We ran PBE on Sc6B2TlSn (Fm-3m) (remark: doubtful: it includes the strain energy of another functional's geometry) and found that its excess enthalpy over a mechanical mixture of Pm-3m Sc3BSn and Pm-3m Sc3BTl is -5.204 meV atom⁻¹.